First-principles data

Task: estimate the GGA-PBEsol result for F_N (next to 3 Hf, 2 Ti and 1 Zr) in ordered Hf1.25Zr0.25Ti0.5N (P1) (1/12 substitution).
Answer: density of states N(E) averaged over approximately E_F ± 0.4 eV 0.485 states/eV per atom

Task: estimate the GGA-PBEsol result for TiInCu3Se4 (P-43m).
Answer: cell volume per atom 23.4 Å3/atom

Task: estimate the GGA-PBEsol result for ordered Mg0.4Cd0.2Zn0.4Se (Imm2).
Answer: cell volume per atom 24.9 Å3/atom

Q: What does MACE-MPA-0 (machine-learned potential) give for neutral V_C (site 1 of 2) in CrMoC2 (P-3m1) (32-atom host supercell, chemical potentials taken from the elemental phases)?
A: The E_f is -0.03 eV.

Q: What does MS0 give for a 2D sheet of GeSbTe3?
A: The work function φ is 4.93 eV.

Task: estimate the vdW-DF result for the (101) surface of Ca5Zn4Ga (P4/mmm) (14.2 Å film).
Answer: density of states N(E) averaged over approximately E_F ± 0.2 eV 0.685 states/eV per atom

Task: estimate the PET-OMat-S (machine-learned potential) result for the SrB2C2 (100) surface (P4/mbm) (film thickness 5.4 Å).
Answer: surface energy σ 1.98 J/m^2

Q: What does r²SCAN give for Zr_V in MoVTa2C2 (P3m1) (1/4 substitution) (remark: doubtful: the average over energy may be far from the value at the Fermi level itself, and can even change the other way)?
A: The density of states N(E) averaged over approximately E_F ± 0.4 eV is 0.397 states/eV per atom.